We ran PET-OMAD-S (machine-learned potential) on HfN (Fm-3m) (on the lattice of InN) (remark: without LO-TO splitting) and found that its highest optical phonon frequency at Γ is 426 cm^-1. Experiment gives unstrained AlP (F-43m) a zone-centre TO phonon of 54.6 meV (300 K). When zinc-blende aluminum monophosphide (ε_[110] = +2.4%, uniaxial) is calculated with PBE (remark: without LO-TO splitting), the highest optical phonon frequency at Γ is 427 cm^-1. When TaCoCu (Imma) is calculated with PET-OMat-S (machine-learned potential) (remark: without LO-TO splitting), the highest optical phonon frequency at Γ is 375 cm^-1. We ran EAM (force field) on L10 NiFe (P4/mmm) (at 10 GPa) (remark: without LO-TO splitting) and found that its highest optical phonon frequency at Γ is 560 cm^-1.